Computed values

| Crystal | Symmetry | System | Functional | Result |
|---|---|---|---|---|
| Co1 La1 N3 | P-1, #2 | - | r²SCAN+rVV10 | calculated largest gap near E_F 0.482 eV; calculated occupied-unoccupied gap 0.482 eV |
| Fr2 I6 Pt1 | - | slab cut parallel to the (111) plane, ~13 Å thick, indexed on the ordered crystal's axes, outermost Fr replaced by Rb | mBEEF | electron affinity 4.85 eV |